Simulation summary

When the reaction Mo(CH2CHCH2)Cp(CO)2* → Mo(CH2CHCH2)Cp(CO)* + CO* on Mo(110) precovered with 9.1 NH per nm² (1.75 nm² cell) is calculated with harmonic transition-state theory on optB88-vdW//rev-vdW-DF2 (remark: the same calculation in rev-vdW-DF2 missed its lab check on clean surfaces' barriers; the layer has a lower arrangement that the search missed; may be too fast, as any rise to the separated fragments isn't counted), the log10(k$_1$/s⁻¹), forward step, T = 200 °C is 2.0, the log10(k$_1$/s⁻¹), forward step, T = 300 °C is 4.0, the log10(k$_1$/s⁻¹), forward step, T = 400 °C is 5.5 and the log10 of the reactive sticking probability at 300 °C, assuming no blocking by the layer is 0.0.
When the S_O defect near the amorphous Al$_2$O$_3$/1L MoS$_2$ interface (z = 1.4 Å into a-Al$_2$O$_3$ (z = 0 at interface 1), bonding neighbors: 3 Al) is calculated with HSE06+D3(BJ) (remark: one site in one model), the net magnetic moment (spin only) in charge state 0 is 0.00 Bohr magnetons, the d$_{min}$ of the S atom (bond to Al, q = 0) is 2.195 angstrom and the IAO charge on the sulfur atom (q = 0) is -0.42 e.
We ran r2SCAN+rVV10 on Mg-doped wurtzite ZnS with Mg on 4.17% of cation sites (0 GPa, Zn$_{46}$Mg$_2$S$_{48}$ quasirandom supercell, single configuration) and found that its volume per cation site is 38.99 Å^3, its c/a lattice parameter ratio is 1.641 and its average internal cell parameter u, in units of c is 0.3742.
When the gas-phase dissociative ionization e⁻ + BMe2(OCH2CF3) → BMe2 + OCH2CF3⁺ (rearranged) + 2 e⁻ is calculated with CCSD(T)//ωB97X-D3(BJ) (remark: not checked against measurements), the minimum energy thermochemically required for the reaction at 0 K is 13.77 eV.
We ran optB86b-vdW on SnSSe(Se-Sn-S)/GaSe in AbbA BaC stacking, SnSSe on top and its atoms listed from the bottom (bottom-up stacking notation, uppercase anions, strained into a commensurate 1×1 cell) (remark: not checked against measurements) and found that its VBM relative to the vacuum level above is -6.268 eV and its CB edge position vs. top vacuum level is -5.642 eV.
When an isolated slab with 6 metal-atom layers built from bulk P21/c HfO$_2$ in the (-111) orientation (with 2 H2O taken up on each face, doped with 1 Al for Hf and 1 interstitial H per 44 Å² cell, dopants in the second cation layer) is calculated with PBEsol on r2SCAN+rVV10 geometries (remark: the same calculation in r2SCAN+rVV10 missed its lab check), the segregation energy relative to the film center (negative = favorable) is -0.119 eV per Al.
We ran TASK on r2SCAN+rVV10 geometries on MoTe$_2$ (2H polytype, P63/mmc) containing 4.1×10²⁰ As atoms per cm³ on 1.56% of its Te lattice sites (ordered uncharged dopants in a bulk layered crystal, r2SCAN+rVV10-optimized lattice of the undoped material, spin-orbit effects ignored) (remark: the same calculation in HSE06 missed its lab check) and found that its calculated carrier-induced bandgap shift at matched hole density (undoped host, uniform neutralising background) is 0.002 eV.
When an O atom (bonded to 1 In and 2 Ga; 2.29 Å from the defect) at interstitial H (charge -1; as a hydroxyl; nearest metals Ga at 2.4 Å, Ga at 2.7 Å, In at 2.7 Å, Ga at 2.8 Å and In at 3.2 Å) in amorphous In-Ga oxide (In:Ga = 1:5) is calculated with LAK on r2SCAN geometries (remark: such values missed their lab check; a learned potential made the glass; it may ionize in a larger cell; metals trap two of the electrons, and in HSE06 such forms are almost never as stable as charge +1), the ¹⁷O C_Q is 4.31 MHz.
We ran r2SCAN on HSE06 geometries on the Sc$_{\mathrm{Hf}}$–Zr$_{\mathrm{Hf}}$ pair in monoclinic hafnium oxide [P2$_1$/c] (charge +1, spin 1, about C1 symmetry, nucleus: O with 3 Hf at 2.04 to 2.20 Å, 4.03 Å from the atom with the most spin) and found that its e²qQ/h for ¹⁷O is -2.28 MHz and its net unpaired spin inside the atomic Voronoi polyhedron is 0.121 electrons.
When one impact of a neutral 25 eV Ar atom on Cl-terminated Si(100)-(2×1) with 3.4 Cl per nm² replaced by F (θ = 0°, impact point 0.1 Å from the uppermost Si atom, impact parameter 0.58 Å to an F at +1.5 Å and 0.10 Å to an Si at 0 Å relative to the top, T$_s$ = 0 K, depth positive below the highest host atom, negative above) is calculated with r2SCAN molecular dynamics (remark: one trajectory, not a mean), the increase in potential energy at t = 1.2 fs is -0.02 eV, the increase in potential energy at t = 7.1 fs is 0.12 eV, the increase in potential energy at t = 13.1 fs is 1.74 eV, the increase in potential energy at t = 19.7 fs is 8.21 eV, the increase in potential energy at t = 21.3 fs is 8.72 eV and the increase in potential energy at t = 30.3 fs is 2.61 eV.
We ran B3LYP-D4/C-PCM on TS2 for Si–N bond cleavage of Si(NH$_2$)$_2$(OH)–NH$_2$ by H$_3$PO$_4$/H$_3$O⁺ in water, a cluster model of Si₃N₄ (3 further explicit waters, etchant at 1 mol/L, its parts already together, associative path; at this point: H transfer) and found that its Si–N distance to the leaving group is 1.936 angstrom and its magnitude of the unstable-mode frequency is 876 cm⁻¹.
When the gas-phase silylation Rh(EtCp)(cod) + SiH4 → Rh(SiH3)(cod) + EtCpH (EtCpH: 1-ethylcyclopentadiene, cod: 1,5-cyclooctadiene) is calculated with PBE0-D3(BJ)//ωB97X-D3(BJ) (remark: not checked against measurements), the enthalpy of reaction at 298 K is 167.0 kJ mol⁻¹.
When interstitial Ti in Si-rich a-SiN:H (13 at.% H) (charge state +1, averaged over cells) is calculated with r²SCAN (remark: the glass is a bond-switching model), the N↑ − N↓ at the saddle point of migration is 1 Bohr magnetons, the nearest-neighbor distance of Ti at the transition state of migration is 1.85 angstrom and the E$_{strain}$ of the glass (transition state of migration) is 4.54 eV.
When Ir diffusion by exchange with a vacancy in Ru$_2$Al$_3$ [I4/mmm] (on the Ru sublattice, in a pair with one Ru vacancy) is calculated with PBEsol on r2SCAN geometries (remark: the same calculation in r2SCAN missed its lab check), the E$_a$ for diffusion at constant c$_v$ is 3.43 eV.
When H$_2$ adsorbed on Rh(111) already carrying 7.9 NH adsorbates per square nanometre (cell cross-section 1.01 nm^2) is calculated with r2SCAN+rVV10//rev-vdW-DF2 (remark: the same calculation in rev-vdW-DF2 missed its lab check on clean surfaces; the slab's lower magnetic state isn't used), the chemisorption or physisorption energy (negative if bound) is -0.12 eV.
We ran r2SCAN+rVV10 on polar orthorhombic (Pca21) ZrO2 with La on 3.12% of the cation sites and Cl on 1.56% of the anion sites (stress-free, one quasi-random Zr31LaO63Cl cell, uniform polarization reversal through the tetragonal structure) and found that its volume per cation site (TS) is 34.73 Å^3 and its calculated band gap (at the transition state) is 4.45 eV.
When a gain peak (mostly the antisymmetric C-H stretch of CH3 bonded to C) in the infrared difference spectrum (after less before, reacting groups only, field normal to the surface, 20 cm-1 line width) of the step Cu(acac)2 → Cu(acac)* + acac* on clean Ru(0001) surface (supercell cross-section 1.0 nm²) is calculated with r2SCAN+rVV10 (remark: not checked against measurements; the product may have lower forms), the integrated absorption intensity A gained per cell, as for one IR line of equal height is 2.2 km/mol.
We ran r2SCAN+rVV10 on MoCl$_5$(ads) on clean Pd(111) (0.95 intact molecules per nm²) and found that its surface preparation energy (distortion to the adsorption geometry) is 0.08 eV, its distortion energy of the adsorbate, E$_{dist}$,ads is 2.05 eV, its interaction energy of the strained adsorbate and surface in the distortion/interaction analysis is -6.14 eV, its non-local van der Waals contribution to the adsorption energy is -0.94 eV, its ΔE$_{ZPE}$ on adsorption is 0.00 eV and its highest harmonic vibrational frequency of the adsorbate is 369 cm⁻¹.
When a Zn atom (bonded to 4 O; 3.54 Å from the defect) at an O vacancy (charge +2; the missing O was bonded to 1 Ga and 3 Zn; nearest metals Zn at 2.3 Å, Zn at 2.4 Å, Zn at 2.6 Å, Ga at 3.0 Å and Zn at 3.4 Å) in amorphous indium gallium zinc oxide with an atomic ratio of In:Ga:Zn = 2:1:3 is calculated with r²SCAN (remark: not checked against measurements; a learned potential made the glass; without the cell's charged background, about 0.2 eV higher per unit of positive charge; with the core hole its sign may differ), the initial-state Zn 1s binding energy relative to the average for zinc in the defect-free film is 0.10 eV and the Zn 1s binding energy shift without final-state effects, relative to the same atom in the absence of the defect is -0.16 eV.
We ran PBEsol on HSE06 geometries on an Os$_{\mathrm{Al}}$ center in α-alumina (charge +3, spin 1, about C1 symmetry, nucleus: O with 1 Os at 1.84 Å and 3 Al at 1.94 to 2.19 Å, 1.84 Å from the atom with the most spin) and found that its ¹⁷O A$_{iso}$ is -1.17 MHz, its electron–nuclear dipolar coupling constant T for ¹⁷O (A∥ = A$_{iso}$ + 2T) is -9.65 MHz, its e²qQ/h for ¹⁷O is 2.95 MHz and its net unpaired spin inside the atomic Voronoi polyhedron is 0.138 electrons.
When an F atom (bonded to B; one of 2 alike) of intact adsorbed BF3 on pristine anatase TiO$_2$(101) (θ = 0.86 nm⁻²) is calculated with PBEsol ΔSCF on r2SCAN+rVV10 geometries (remark: its lab check passed, but had no case like this), the BE(F 1s) relative to E$_{vac}$ of the surface prior to adsorption (single-line experimental calibration) is 690.91 eV.
We ran HSE on an O vacancy holding one H in amorphous In-Ga-Sn oxide (In:Ga:Sn = 1:1:1) (Fermi level at the conduction band minimum, against ½O2 and ½H2) (remark: a learned potential made the glass; not checked against measurements; some of its traps are shallow in r2SCAN, and may ionise in a larger cell; at some sites another trap is over 1 eV lower) and found that its standard deviation of the defect formation energy across sites (q = -1) is 0.55 eV.
We ran rev-vdW-DF2//r2SCAN+rVV10 on the reaction Ta(NMe2)5 → Ta(NMe2)4* + NMe2* (dissociative adsorption) on TiN(100) clean surface (periodic surface cell, 1.16 nm²) (remark: not checked against measurements; the path was followed in a higher electronic state) and found that its energy change on going from the separated reactants to the product is -1.16 eV.
When Fe on Zr's site in monoclinic ZrO2 [P21/c] (charge -2, spin 2, about C1 symmetry, nucleus: O with 2 Zr at 1.99 to 2.07 Å and 1 Fe at 2.11 Å, 2.11 Å from the atom with the most spin) is calculated with r2SCAN on HSE06 geometries, the e²qQ/h for ¹⁷O is -1.05 MHz and the net unpaired spin inside the atomic Voronoi polyhedron is 0.042 electrons.